Calculated properties

Within r2SCAN, Cu substituting for Mn in FrMnF3 (Pm-3m) (1 in 6) (remark: doubtful) is found to have a calculated largest gap near EF of 1.536 eV.